Computed values

| Compound | Symmetry | System | Method | Remark | Result |
|---|---|---|---|---|---|
| Ta5Mo4Co | - | (110) film, about 9 Å thick, with Ru for the outermost Co | DFT-PBEsol | - | calculated band-gap energy 0.00 eV |
| PtGe2 (platinum digermanide) | Fm-3m, #225 | - | DFT-PBEsol | - | bulk modulus B 131 GPa |
| ordered In0.5Ga0.5S | P6_3mc, #186 | neutral vacancy on the gallium sublattice (V_Ga), 32-atom supercell | rev-vdW-DF2 | doubtful: the moment doesn't fit the electron count, so bands are partly filled on this k-mesh | M_tot per cell 0.556 μ_B; maximum site-projected spin moment 0.049 μ_B |
| Pd2Ge3 (palladium germanide) | Pnma, #62 | (001) surface plane, 9.5-Å-thick slab | DFT-HSE06 | - | electronic DOS in a window of about ±0.2 eV centered on the Fermi energy 0.224 states/eV per atom |
| ordered W0.4Mo0.6 | I4/mmm, #139 | - | DFT-HSE06 | doubtful: it includes the strain energy of another functional's geometry | formation energy -0.01 eV atom⁻¹ |
| RaAs2O6 | P-31m, #162 | neutral vacancy on the oxygen sublattice (V_O), 27-atom supercell | HISS | - | calculated widest gap in the density of states around EF 3.054 eV; calculated E_LUMO − E_HOMO 3.054 eV |
| Li7TaO6 | R3 | Fe substituting for Li (site 1 of 3), 1 in 28 | DFT-HSE06 | doubtful: it includes the strain energy of another functional's geometry | ΔE_sub 3.72 eV |
| RbNa2H3 (rubidium sodium hydride) | Immm, #71 | neutral hydrogen self-interstitial (H_i), 30-atom supercell | vdW-DF-cx | - | M_tot per cell 1 μ_B; maximum site-projected spin moment 0.267 μ_B |